## amorphous-phase InGaZnO₄, Zn atom (neighbours O at 1.90, 1.97 and 2.03 Å; H at 1.78 Å; nearest metal Zn at 3.01 Å; 1.78 Å from the defect) at an O vacancy holding two H (charge +2; as one H on metal and a hydroxyl; the missing O was bonded to 3 In and 1 Zn; nearest metals In at 1.8 Å, Zn at 2.0 Å, In at 2.4 Å, In at 2.6 Å and Ga at 3.5 Å)
HSE06 on r2SCAN geometries results
remark: such values missed their lab check; a learned potential made the glass; includes a lasting rearrangement of the glass
C_Q(⁶⁷Zn): -27.1 MHz
quadrupolar asymmetry parameter ηQ: 0.60